Computed values

[ωB97M-V/SMD//B3LYP-D4 with no outer waters] BaF(H2O)7⁺ (aq), distorted dodecahedral, singlet: IAO charge on Ba = 1.85 e, q_IAO(F ligand) = -0.87 e, mean IAO partial charge on the H₂O ligands = 0.00 e, charge of the most positive hydrogen atom in the intrinsic atomic orbital basis = 0.423 e